r²SCAN+rVV10 run on SnSe5 in C2/m finished: electrons per atom (filled shells, Sn 5s) = 1.3, band centre from the valence band top (filled shells, Sn 5s) = -7.72 eV, electrons per atom (filled shells, Sn 5p) = 2.1, electrons per atom (filled shells, Se 4p) = 4.2, band centre from the valence band top (filled shells, Se 4p) = -2.72 eV